crystal  space group  case  functional  remark  result
fluorine-passivated Si(100)-2×1 surface with a single F on every dimer atom  -  N atom (in H8NSi3; bonded to 3 Si) of reacted trisilylamine (split into FH8NSi3 (with F from the slab, with no bond to the surface) and H (on Si)), coverage 0.85 × 10¹⁴ cm⁻²  HSE06 ΔSCF on r²SCAN+rVV10 geometries  its lab check passed, but had no case like this; other products may be lower  core-level N 1s binding energy (from the vacuum level of the adsorbate-free surface, calibrated to one measured line) 403.73 eV
a single Sn adatom at a B step (with a triangular microfacet) of Zn(0001)  -  -  transition-state theory on RPBE with r²SCAN+rVV10's prefactor  the same calculation in r2SCAN+rVV10 missed its lab check on barriers; only a scale, as the barrier is under 3 kT  rate per path of hopping along the step's foot (400 °C) 7.6e+10 s⁻¹
amorphous mixed oxide of indium, gallium and zinc in the atomic proportions 1:2:1  -  Ga atom (bonded to 4 O; 3.04 Å from the defect) at an O vacancy holding one H (charge +1; as H on metal; the missing O was bonded to 1 In and 2 Ga; nearest metals Ga at 1.7 Å, In at 2.7 Å, Ga at 2.9 Å, Ga at 3.0 Å and Zn at 3.1 Å)  HSE06 on r²SCAN geometries  such values missed their lab check; a learned potential made the glass  quadrupole coupling C_Q of ⁷¹Ga 19.3 MHz
amorphous ternary oxide containing indium and zinc in a mole ratio of 1 to 3  -  O atom (bonded to 1 In and 3 Zn; 3.35 Å from the defect) at interstitial H (charge +1; as a hydroxyl; nearest metals Zn at 2.4 Å, Zn at 2.5 Å, Zn at 2.7 Å, In at 2.8 Å and Zn at 3.0 Å)  r2SCAN  not checked against measurements; a learned potential made the glass; without the cell's charged background, about 0.2 eV higher per unit of positive charge; with the core hole its sign may differ  initial-state O 1s binding-energy shift (relative to its element's mean in the defect-free film) 0.11 eV; initial-state O 1s binding-energy shift (relative to the same atom without the defect) 0.16 eV
the aqueous equilibrium [Cu(C5H7O2)(H2O)] + C5H7O2⁻ ⇌ [Cu(C5H7O2)2]⁻ + H2O  -  ligand, in any protonation state: acetylacetonate  LC-ωPBE-D3(BJ)/SMD//B3LYP-D4 with no outer waters  the same calculation in ωB97M-V/SMD missed its lab check; the method's mean absolute error on like measurements is 10.4 log units  log10 of the binding constant at 25 °C 7.0
amorphous mixed oxide of indium, gallium and zinc in the atomic proportions 3:2:1  -  O atom (bonded to 2 In and 2 Ga; 2.72 Å from the defect) at an O vacancy holding one H (charge -1; as H on metal; the missing O was bonded to 2 In and 2 Ga; nearest metals Ga at 1.6 Å, Ga at 1.7 Å, In at 2.5 Å, In at 2.9 Å and In at 3.5 Å)  r2SCAN  such values missed their lab check; a learned potential made the glass; metals trap two of the electrons, and in HSE06 such forms are almost never as stable as charge +1; includes a lasting rearrangement of the glass; the sign means little, as η is near 1  quadrupole coupling C_Q of ¹⁷O 2.21 MHz; field-gradient asymmetry η 0.96
amorphous In-Zn oxide (In:Zn = 2:1)  -  Zn atom (neighbours O at 1.91, 2.03 and 2.05 Å; H at 1.67 Å; nearest metal Zn at 2.84 Å; 1.67 Å from the defect) at interstitial H (charge -1; as H on metal; nearest metals Zn at 1.7 Å, In at 2.1 Å, In at 3.0 Å, Zn at 3.3 Å and In at 3.9 Å)  LAK on r²SCAN geometries  such values missed their lab check; a learned potential made the glass; usually not the lowest form at this charge  quadrupole coupling C_Q of ⁶⁷Zn -19.6 MHz; field-gradient asymmetry η 0.79
gas-phase ligand exchange Rh(hfac)(CO)2 + SiH2I2 → RhI(CO)2 + SiH2IOC(CF3)(CHC(CF3)(O))  -  hfac: hexafluoroacetylacetonate  PBE0-D3(BJ)//ωB97X-D3(BJ)  not checked against measurements; the saddle lies below the separated products  activation enthalpy at 298 K (from separated reactants, singlet path) 66.3 kJ/mol
(0001) face of beta-Si3N4 carrying 6.0 NH2 and 6.0 NH groups per square nanometer  -  etch step (*N)2(*NH)SiF + HF(g) → (*N)2SiF2···*NH2 (HF adding across the Si-N back bond (to *NH); biaxially strained by +4%), in-plane cell area of 1.62 nm²  RPBE//r²SCAN+rVV10  not checked against measurements  adsorption energy before reaction (negative if bound) -0.51 eV
added lanthanum atom in amorphous SiOₓ at x = 1.75  -  charge state q = +2, electron chemical potential at midgap, average over the cells' most stable sites  r2SCAN  not checked against measurements; the glass is a bond-switching model  solution energy (against bulk La) 0.69 eV; solution energy (against a free La atom) -3.24 eV
formation of GeH3SiHCl2 from SiH2Cl2 and GeH2 via gas-phase insertion  -  -  transition-state theory with Eckart tunneling on CCSD(T)//ωB97X-D3(BJ)  the same calculation in ωB97M-V missed its lab check on rates; a lower saddle may exist; overstated, as the saddle lies below the reactants; may be far slower at low pressure; its basis overbinds saddles with such heavy atoms, so the barrier is probably too low  log10 of the rate constant in cm³ molecule⁻¹ s⁻¹ (100 °C, high-pressure limit) -11.9; log10 of the rate constant in cm³ molecule⁻¹ s⁻¹ (200 °C, high-pressure limit) -12.3; log10 of the rate constant in cm³ molecule⁻¹ s⁻¹ (300 °C, high-pressure limit) -12.5; log10 of the rate constant in cm³ molecule⁻¹ s⁻¹ (400 °C, high-pressure limit) -12.6
gallium dangling bond back-bonded to three nitrogen atoms near the interface of SiO2 on polar Al0.25Ga0.75N faces  -  0.6 Å into the Al0.25Ga0.75N from interface 1, the metal face, (0001), of Al0.25Ga0.75N against SiO2, total charge 0, reaction: among the atoms of Ga-H + HCl, a step that breaks Ga-O, Ga-H and Cl-H and forms Al-Cl and H-H  r2SCAN  one path at one site in one model; a more direct path may be much lower; an end point may not be fully relaxed; may include a change elsewhere in the stack; more than one step, with one saddle converged; not checked against measurements  energy of the transition state relative to the neutral passivated site alone and HCl in the gas 0.81 eV
corundum-type Ga2O3  -  Re_{Ga} center  DD-RSH-CAM  spin-orbit coupling matters here, and is left out; less sure for a partly filled d or f shell; the host's gap may be too wide  transition level above valence band (+4/+3) 1.87 eV; transition level below conduction band (+4/+3) 4.03 eV; transition level above valence band (+3/+2) 2.29 eV; transition level below conduction band (+3/+2) 3.60 eV; transition level above valence band (+2/+1) 2.78 eV; transition level below conduction band (+2/+1) 3.11 eV
rutile SnO2  P42/mnm  Cr on Sn's site, charge -1, spin 3/2, about D2h symmetry, nucleus: Sn with 6 O at 2.04 to 2.09 Å, 3.68 Å from the atom with the most spin, mean of 4 alike  DD-PBE0 on HSE06 geometries  -  net spin on the atom (in its Voronoi cell) 0.002 electrons
SiCl4 adsorbed on Si-terminated tetragonal MoSi2(112) precovered with 19.4 Mo per nm²  -  1.24 nm² cell  rev-vdW-DF2  this method missed its lab check on clean surfaces; an adsorbed state may be short-lived; it may split as it lands  adsorption energy (negative if bound) -1.03 eV
H_i near the interface between amorphous SiO2 and β-Ga2O3(-201)  -  0.1 Å into the β-Ga2O3 from interface 2, bonded to 1 O at charge +1, bonded to 1 Ga at charge -1, Fermi level at the VBM of β-Ga2O3, against H2 molecules  r2SCAN  one site in one model; not checked against measurements  formation energy (charge +1) -3.30 eV
cubic Ni3Si  Pm-3m, #221  vacancy-mediated migration of Na, replacing nickel, with a nickel-site vacancy as its partner  r2SCAN  not checked against measurements; an upper bound; activation energies built on it missed their lab check  migration barrier (in all three dimensions) 1.39 eV; top of the highest hop in which the guest moves (above the lowest guest-vacancy pair) 1.36 eV
clean (10-10) facet of AlN  -  ordered monolayer of the phosphonic acid C11H26NO3P (R-PO(OH)2 → RPO3H* + H*, R = 11-aminoundecyl, H* on a surface anion), 2.59 molecules/nm², 2 per cell  r²SCAN+rVV10 on rev-vdW-DF2 geometries  this kind of calculation missed its lab check; such changes were mostly too negative; protons moved, so the layer isn't quite the equation's product  change in work function on coating (the step in the vacuum level, with no band bending) 0.94 eV
Ca-substituted ZnO in the zinc blende structure, with a Ca cation site fraction of 41.7%  -  fully relaxed, single Zn28Ca20O48 SQS  r2SCAN  not checked against measurements  lattice constant a 4.801 Å
TiO2  P42/mnm  rutile-type structure, in tension along [100], other stresses relaxed  r2SCAN  past the first instability in r2SCAN  strain energy (at 2.5% tensile strain) 3.1 meV/atom; strain energy (at 5% tensile strain) 12.8 meV/atom; strain energy (at 7.5% tensile strain) 29.1 meV/atom; strain energy (at 10% tensile strain) 51.8 meV/atom; strain energy (at 12.5% tensile strain) 80.5 meV/atom; strain energy (at 15% tensile strain) 114.5 meV/atom
Te diffusion in bulk fcc Rh  -  -  PBEsol  the same calculation in r2SCAN missed its lab check  migration barrier of the pair of substitutional Te and a vacancy on Rh sites 2.05 eV
VN  P-6m2  Na on V's site, rich limits set by the pure elements or spontaneous vacancies, ignoring other compounds  RPBE on r²SCAN geometries  not checked against measurements; a structure wasn't relaxed in its final electronic state  solution energy (V-rich, Na from bulk Na) 5.14 eV; solution energy (N-rich, Na from bulk Na) 3.19 eV
O vacancy near the SiO2/4H-SiC interface on the polar basal-plane faces  -  5.6 Å into the amorphous SiO2 from interface 2, the C face, (000-1), of 4H-SiC against SiO2, total charge 0, reaction: Si-Si + H2 → Si-H + H-Si  r2SCAN  one path at one site in one model; only H's modes are counted; not checked against measurements  zero-point correction to the forward barrier (with hydrogen) 0.070 eV; zero-point correction to the forward barrier (with deuterium) 0.050 eV; zero-point correction to the reverse barrier (with hydrogen) -0.089 eV; zero-point correction to the reverse barrier (with deuterium) -0.063 eV; zero-point correction to the reaction energy (with hydrogen) 0.160 eV; zero-point correction to the reaction energy (with deuterium) 0.113 eV
α-AlF3(01-12) with one extra AlF3 formula unit  -  ligand transfer F* + AlH(CH3)2 → H* + AlF(CH3)2, which hands H to the added Al atom (originally bonded to 5 F), cell area 1.92 nm²  ωB97M-V//r²SCAN+rVV10  not checked against measurements  energy of the most strongly bound state found (relative to the separated reactants) -3.05 eV; reaction energy (from the most strongly bound state found to the separated products) 2.81 eV